InGaZnO4 in the amorphous phase, O atom (bonded to 1 In, 1 Ga and 1 Zn; 3.44 Å from the defect) at an O vacancy (charge 0; the missing O was bonded to 1 Ga and 2 Zn; nearest metals Zn at 1.8 Å, Zn at 2.4 Å, Ga at 3.5 Å, Zn at 3.6 Å and Zn at 3.6 Å); LAK on r2SCAN geometries (remark: such values missed their lab check; a learned potential made the glass; it may ionize in a larger cell; includes a lasting rearrangement of the glass); ¹⁷O quadrupole coupling constant (C_Q) 4.85 MHz
a-SiO2 surface with OH coverage of 4.1 nm⁻², etch step (*O)3SiF + CH3F(g) → (*O)2SiF2 + *OCH3 (CH3F breaking the Si-O back bond), at the Si atom initially bonded to one F (1.58 Å) and three O (1.60, 1.61, 1.63 Å), 1.63 Å bond cleaved, 1.45 nm² surface cell; transition-state theory on HSE06-D3(BJ)//r2SCAN+rVV10 (remark: r2SCAN+rVV10 missed its lab check on barriers; one patch of a glass that a learned potential made; one site of one small amorphous model; the reference surface relaxed to a lower form; the surface is metastable, as it has a lower form); base-10 logarithm of the reaction rate in s⁻¹ per unoccupied site, starting from the gaseous reactant at 1 Torr and 25 °C -38.4; base-10 logarithm of the reaction rate in s⁻¹ per unoccupied site, starting from the gaseous reactant at 1 Torr and 250 °C -21.0; base-10 logarithm of the reaction rate in s⁻¹ per unoccupied site, starting from the gaseous reactant at 1 Torr and 600 °C -11.4; log₁₀[k(25 °C)/s⁻¹] for reaction from the adsorbed complex -34.1; log₁₀[k(250 °C)/s⁻¹] for reaction from the adsorbed complex -14.5; log₁₀[k(600 °C)/s⁻¹] for reaction from the adsorbed complex -4.0